Calculated properties

When Co segregant at the Σ3 (111)[11̄0] STGB in bcc Nb (most stable solute configuration, Γ = 1/0.76 atoms/nm²) is calculated with r2SCAN (remark: a lower structure of the clean boundary exists), the shortest Co-Nb distance from the solute is 2.42 Å, the net atomic charge of the Co solute (Bader) is -1.20 e, the Hirshfeld magnetic moment of the Co solute is 1.03 μ_B and the Voronoi atomic volume of segregated Co is 15.1 Å3.